Calculated properties

AM05 gives hafnium on the tungsten site (Hf_W) in WAl5 (space group P6_322, #182) (1 in every 6 substituted) a N(E) within ~0.4 eV of E_F of 0.255 states/eV per atom.
r²SCAN+rVV10 gives nitrogen on the selenium site (N_Se) in 2H-tantalum diselenide (1 in every 16 substituted) (remark: doubtful: the cells may differ in a second way, such as a distortion that only some of them made, so their differences needn't come from the stated change) a N(E) within ~0.4 eV of E_F of 0.579 states/eV per atom.